{"compound": "O-vacancy defect near the interface between Al₂O₃ and Al₀.₂₅Ga₀.₇₅N(0001)", "system": "depth 2.7 Å in a-Al₂O₃ from interface 1 with the Ga face (0001) of Al₀.₂₅Ga₀.₇₅N, site with 4 Al neighbours, EF = EV(Al₀.₂₅Ga₀.₇₅N), referenced to isolated O₂ molecules", "method": "HSE06", "remark": "one site in one model; not checked against measurements", "formation energy (charge +1) [eV]": 3.01}
{"compound": "surface reaction MoO₂(CH₃)F_ads → MoO₂F_ads + CH₃_ads over Mo(110)", "method": "rev-vdW-DF2", "remark": "this method puts whole depositions too far uphill", "reaction energy (each species adsorbed separately) [eV]": -0.57}
{"compound": "wurtzite GaN", "system": "cobalt replacing gallium (Co_Ga), net magnetization 4 μB (q = 0), 3 μB (q = -1)", "method": "HSE06", "remark": "such values missed their lab check", "relaxation energy (charge 0, from the geometry of charge -1) [eV]": 0.51, "Huang Rhys factor (charge 0, from the geometry of charge -1)": 7.3, "effective phonon energy (charge 0, along the 0/-1 configuration coordinate) [meV]": 64, "relaxation energy (charge -1, from the geometry of charge 0) [eV]": 0.51, "Huang Rhys factor (charge -1, from the geometry of charge 0)": 7.4, "effective phonon energy (charge -1, along the 0/-1 configuration coordinate) [meV]": 62}
{"compound": "single Re atom on Se-deficient freestanding monolayer 1T-PtSe₂, one Se atom removed from the top surface", "method": "rev-vdW-DF2 on r2SCAN+rVV10 geometries", "remark": "not checked against measurements; from below, a trap on the path costs more to leave", "barrier to pass through the sheet from where it lands (from above) [eV]": 1.58, "barrier to pass through the sheet from where it lands (from below) [eV]": 1.28}
{"compound": "gaseous SiMe(OEt)3⁺", "system": "doublet, cation of: triethoxy(methyl)silane", "method": "ωB97X-D3(BJ)", "Hirshfeld charge on the Si atom [e]": 0.57, "Hirshfeld charge on the methyl ligand [e]": 0.04, "least positive Hirshfeld charge on one ethoxo ligand [e]": -0.02, "most positive Hirshfeld charge on one ethoxo ligand [e]": 0.43, "Hirshfeld spin population on the Si atom": 0.01, "Hirshfeld spin population on the methyl ligand": 0.00}
{"compound": "amorphous In-Ga-Zn-O (In:Ga:Zn = 5:1:3)", "system": "O atom (bonded to 2 Ga and 1 Zn at 1.82 to 2.05 Å), defect-free quenched configuration #2", "method": "LAK on r2SCAN geometries", "remark": "such values missed their lab check; a learned potential made the glass", "quadrupole coupling C_Q of ¹⁷O [MHz]": 5.38}
{"compound": "free-standing ZrO₂ slab (parent phase: tetragonal P42/nmc, orientation: (100), cation layers: 8)", "system": "Miller indices referred to a 3.6 × 3.6 × 5.2 Å cell, 4 H₂O adsorbed per 37 Å² surface cell on each side", "method": "LDA on r2SCAN+rVV10 geometries", "remark": "the same calculation in r2SCAN+rVV10 missed its lab check; rough, as the bare film leaves this phase", "energy change from the bare film (per H2O taken up, negative if favorable) [eV]": -1.378}
{"compound": "amorphous In-Ga-Zn-O (In:Ga:Zn = 2:1:1)", "system": "In atom (bonded to 6 O at 2.09 to 2.45 Å), defect-free quenched configuration #4", "method": "r²SCAN", "remark": "such values missed their lab check, which had only other elements; a learned potential made the glass", "quadrupole coupling C_Q of ¹¹⁵In [MHz]": -164, "field-gradient asymmetry η": 0.48}